First-principles data

Within LDA, the (100) surface of WNbO4 (Cmmm, orthorhombic) (film thickness 10.4 Å) is found to have a density of states within about 0.2 eV of the Fermi level of 0.483 states/eV per atom.
Within r²SCAN+rVV10, a sheet of TaWS3Se (C2/m) (2 layers) is found to have a density of states within about 0.2 eV of the Fermi level of 0.416 states/eV per atom.
Within PBEsol, the (001) surface of Ta3Ge2Si4 (C222) (19.9 Å film) is found to have a density of states within about 0.2 eV of the Fermi level of 0.531 states/eV per atom.
Within PBE, Si3C2Ge (Imm2) is found to have a density of states within about 0.2 eV of the Fermi level of 0.128 states/eV per atom.
Within PBE, a (0001) film of TaSi2 (about 9 Å thick, with Hf for the outermost Ta) is found to have a density of states within about 0.2 eV of the Fermi level of 0.594 states/eV per atom.
TlMgLi2 (Fm-3m, cubic) was studied in PW91, where its density of states within about 0.2 eV of the Fermi level equals 0.289 states/eV per atom and its mean Fermi velocity equals 10.93 10⁵ m/s.
Within LDA, β-tin Si (I41/amd) is found to have a density of states within about 0.2 eV of the Fermi level of 0.358 states/eV per atom and a mean Fermi velocity of 12.48 10⁵ m/s.
The (11-20) surface of L11 CuNi (R-3m, rhombohedral) (film thickness 6.3 Å) was studied in PBE, where its density of states within about 0.2 eV of the Fermi level equals 1.127 states/eV per atom, its spin polarisation near the Fermi level equals -54.71 % and its largest spin moment on one atom equals 0.537 μB.
The (100) surface of CSi2 (Imma, orthorhombic) (film thickness 7.7 Å) was studied in PBE, where its density of states within about 0.2 eV of the Fermi level equals 0.291 states/eV per atom.
Within PBE+D3(BJ), a sheet of TiSnSe4 (C2/m) (3 layers) is found to have a density of states within about 0.2 eV of the Fermi level of 0.261 states/eV per atom.
hcp Rh (P63/mmc) was studied in LDA, where its density of states within about 0.2 eV of the Fermi level equals 1.724 states/eV per atom.
Within PBEsol, the (110) surface of InMg (P4/mmm, tetragonal) (film thickness 4.6 Å) (remark: doubtful: the k-mesh, or the interpolation on it, may be too coarse) is found to have a density of states within about 0.2 eV of the Fermi level of 0.487 states/eV per atom.